- cubic Y2CdAg in Fm-3m: DFT-r2SCAN volume 25.0 Å³ per atom
- NbFe2Pt in P4/mmm: DFT (LDA) net magnetic moment 0.65 μB per atom
- monoclinic Co8FeAg in P2/c, periodic 2/2 multilayer: MACE-MPA-0 (machine-learned potential) bulk modulus 170 GPa
- Li4CaPbP2H2 in Amm2, 1 + 1 superlattice: SevenNet-0 (machine-learned potential) volume 16.0 Å³ per atom
- Ag2ScAlO4 in P2/m, 3 + 3 superlattice: HISS hole mass (harmonic mean over directions) 1.332 m_e
- orthorhombic Sr2InSi in Amm2: DFT-PBEsol density of states within about 0.4 eV of the Fermi level 0.456 states/eV per atom
- tetragonal Co4LiGaGe2 in P4/mmm, periodic 1/1 multilayer: HSE03 density of states within about 0.4 eV of the Fermi level 0.328 states/eV per atom
- orthorhombic Ga4Se4TeS in Imm2, periodic 1/1 multilayer: DFT-r2SCAN formation energy -0.66 eV per atom